DFT results

[HSE06-D3(BJ)//r2SCAN+rVV10] m-HfO2(-111) chlorinated to 9.2 Cl per nm², ligand transfer Cl* + Zn(CH3)2 → CH3* + ZnCl(CH3), which hands CH3 to a top Hf atom (originally bonded to 4 O and 3 Cl), 1.31 nm² cell (remark: r2SCAN+rVV10 missed its lab check on barriers; includes the strain of a crowded layer; the product has a lower form): overall activation barrier including product desorption (maximum energy increase from any state to a subsequent one) = 1.92 eV